| Crystal | Symmetry | System | measured | Functional | Remark | Result |
|---|---|---|---|---|---|---|
| ordered BaSe₀.₇₅S₀.₂₅ | I4/mmm | - | - | r2SCAN+rVV10 | - | E_f -2.4 eV per atom |
| HgY₃Se₂ | Immm | - | - | r2SCAN | - | crystal density 6.81 g/cm3; energy above the lowest-energy combination of other phases 13 meV per atom; cohesive energy 4.53 eV per atom; Fermi-level density of states 0.36 per eV per atom |
| Ag₂SO₃ | P2₁/c | (102) facet | - | r2SCAN+rVV10 | - | γ_surf 0.5 J m-2 |
| AlCdSbS | R3m | - | - | r2SCAN with independent particles and G0W0's gap, where absorption reaches 1 per μm | 0.98 eV above the gap | photon energy at α = 1 × 10⁴ cm⁻¹ 2.26 eV |
| ScHf6N | C2/c | - | - | r2SCAN | - | total magnetic moment per atom 0.0 Bohr magnetons per atom |
| Mo₂Ta₂O₁₁ | R3̄m | - | - | Meep, on r2SCAN+rVV10 with the gap of HSE06 | - | efficiency of one zone of a flat lens at a wavelength of 633 nm 33 % |
| Sc3CoSi2 | Pnma | - | - | r2SCAN | the magnetic order is undecided | total magnetic moment per atom 0.0 Bohr magnetons per atom |
| double perovskite WCa₃O₆ | - | - | - | r2SCAN | - | calculated smallest direct gap 3.86 eV |
| Mg2In2Se5 | P-3m1 | compare: mixture | - | RPBE | - | GGA-RPBE atomic volume 30.48 Å³/atom; ΔEf (RPBE) -0.818 eV per atom |
| AlCr₃C₂ | P6₃/mmc | - | - | r2SCAN | - | crystal density 5.26 g/cm3; energy above the lowest-energy combination of other phases 24 meV per atom; cohesive energy 4.93 eV per atom; Fermi-level density of states 0.59 per eV per atom |
| SnHgTl₂Te₄ | I4̄2m | - | - | derived from AMSET without the carriers' screening of phonons (r2SCAN's bands fitted to HSE06's, with spin-orbit coupling), and from the phonons' Boltzmann equation (r2SCAN+rVV10) | - | ZT_max (n-type, T = 900 K, κph scaled from 300 K) 2.278 |
| Cu₅O₁₀As₂ | P1̄ | temperature: 300 | - | r2SCAN+U | without scattering by spins | largest principal value of the r2SCAN+U BTE lattice thermal conductivity tensor at room temperature 2.89 W/mK; r2SCAN+U BTE mean phonon thermal conductivity at room temperature neglecting phonon-isotope scattering 1.93 W/mK; κL along a at room temperature (BTE, r2SCAN+U) 1.40 W/mK; lattice thermal conductivity along the b axis at room temperature (BTE, r2SCAN+U) 2.25 W/mK; κL along c at room temperature (r2SCAN+U, phonon BTE) 1.68 W/mK |
| Sr₂Ge₃O₈ | C2/m | - | - | r2SCANh | - | total magnetic moment per atom 0.0 Bohr magnetons per atom |
| Pd₂BaS₃ | P2₁/m | - | - | r2SCAN+rVV10 | - | E_f -1.0 eV per atom |
| Er6Ga2Al | Pnma | wavelength: 633, thickness: 10 | - | r2SCAN+rVV10, for the best-conducting or the mean polarisation | above a zero of ε1 at 0.76 eV that is too damped to count | ħω_p of the lowest plasmon (most conductive polarisation or polarisation average) 13.75 eV |
| Ta4N5 | I4/m | compare: mixture | - | BEEF-vdW | - | DFT formation energy E_form (BEEF-vdW) -0.998 eV per atom; σ(ΔEf) over the BEEF-vdW ensemble 0.218 eV per atom; ensemble spread of the energy of decomposition into competing phases 34 meV per atom; share of ensemble functionals that energetically favor it over the mixture of competing phases 12 % |
| Sb₄AsTe₇ | P3̄m1 | - | - | r2SCAN, for the best-conducting or the mean polarisation | above a zero of ε1 at 0.23 eV that is too damped to count | ħω_p of the lowest plasmon (most conductive polarisation or polarisation average) 16.68 eV |
| GaGeO₃ | Cc | - | - | r2SCAN | - | crystal density 5.08 g/cm3; energy above the lowest-energy combination of other phases 240 meV per atom; cohesive energy 4.67 eV per atom |
| PNF₂ | Cmc2₁ | - | - | HSE06 | - | calculated E_gap 7.5 eV |
| FeMg₃₀CaO₃₂ | P4/mmm | - | - | r2SCAN+U | - | phonon mean free path at 50% cumulative lattice thermal conductivity at room temperature (BTE, r2SCAN+U) 220.1 nm; four-phonon contribution to the total scattering rate of heat-carrying phonons at room temperature (BTE, r2SCAN+U) 3.2 % |
| InCdSbSe | R3m | - | - | r2SCAN+rVV10 | - | phononic thermal conductivity κph parallel to the crystallographic a axis at room temperature from the BTE at the r2SCAN level 6.01 W/mK; r2SCAN lattice thermal conductivity κL in the b direction at room temperature from the phonon Boltzmann equation 6.01 W/mK; c-axis lattice thermal conductivity at room temperature from the Boltzmann transport equation with r2SCAN 5.63 W/mK; Λ50 at room temperature (phonon BTE, r2SCAN) 109.5 nm; isotope-pure κph at room temperature, averaged over directions (BTE, r2SCAN) 5.94 W/mK; r2SCAN BTE 4ph share of heat-carrying phonon scattering at room temperature 24.7 % |
| Sc3PdAl3Si2 | P-62m | - | - | r2SCAN | - | incompressibility 115 GPa |
| SbTeI | C2/m | - | SbTeI (phase not stated): optical gap 1.25 eV (along c, light polarised E parallel to c) | HSE06 | - | calculated E_gap 1.2 eV |
| NiV₂O₁₀Se₂ | P1̄ | - | - | r2SCAN+DMFT at 600 K with no U on the anions | - | photon energy at α = 5 × 10⁴ cm⁻¹ for an insulator in DMFT 2.5 eV; solar absorptance αs of a 200 nm thick film (DMFT) 19 %; α_DMFT(λ = 633 nm) 0.0 per μm; DMFT reflectance at 633 nm 19 %; paramagnetic band gap in the DMFT optical calculation 2.2 eV |